DFT results

[PW91] InAl2AsSb2 [I-4m2]: formation energy = -0.24 eV per atom
[PBEsol] InYAl2N4 [I-4]: formation energy = -1.09 eV per atom
[optB88-vdW] vanadium molybdenum nitride (VMoN) [I4_1md]: formation energy = -0.72 eV per atom
[PBE] tantalum zirconium carbide (TaZrC2) [P-4m2]: formation energy = -0.25 eV per atom
[PBEsol] VTiC [R3m]: formation energy = -0.58 eV per atom
[RPBE] magnesium tin phosphide (MgSnP) [P4/nmm] (remark: doubtful: it includes the strain energy of another functional's geometry): formation energy = -0.21 eV per atom
[PET-OMat-S (machine-learned potential)] GaAlBP3 [P3m1]: formation energy = -0.25 eV per atom
[PET-OMAD-S (machine-learned potential)] YPt5 intermetallic [P6/mmm]: formation energy = -0.66 eV per atom
[PBEsol] AlCOW [P3m1]: formation energy = -0.68 eV per atom
[LDA] ZrWN [P3m1]: formation energy = -0.92 eV per atom
[PBEsol] Al2As2GaP [P3m1]: formation energy = -0.43 eV per atom
[r²SCAN] Ti2WAl5 intermetallic [P4/mmm]: formation energy = -0.32 eV per atom
[PBE] cubic CdTe: formation energy = -0.46 eV per atom; vs measured: formation enthalpy -100.7 kJ/mol, or -0.52188 eV/atom (298.15 K, calorimetry)
[PBEsol] sodium nitride (NaN3) [C2/m]: formation energy = -0.18 eV per atom; vs measured: NaN3 (R-3m): formation enthalpy 22 kJ/mol, or 0.057 eV/atom (298 K)
[PBEsol] zirconium tungsten titanium silicide (ZrWTi2Si4) [I-4m2]: formation energy = -0.29 eV per atom
[PBEsol] Ge3Sn [P-4m2]: formation energy = 0.04 eV per atom
[PBEsol] AlInPSb [P3m1]: formation energy = -0.18 eV per atom
[PBEsol] C2GeSi [P-4m2]: formation energy = 0.05 eV per atom
[r²SCAN] L12 Pd3Sn [Pm-3m] (remark: doubtful: it includes the strain energy of another functional's geometry): formation energy = -0.49 eV per atom
[LAK] titanium platinum silicide (TiPtSi) [F-43m]: formation energy = -1.01 eV per atom
[PBE] tetragonal H2Ti: formation energy = -0.49 eV per atom; vs measured: formation enthalpy -144.3 kJ/mol, or -0.4985 eV/atom (298.15 K)
[LDA] CaScSiH [P-6m2]: formation energy = -0.53 eV per atom
[BLYP+D3] Al2AsGaSb2 [I-4m2]: formation energy = -0.45 eV per atom
[r²SCAN] IrAu intermetallic [P-6m2]: formation energy = 0.45 eV per atom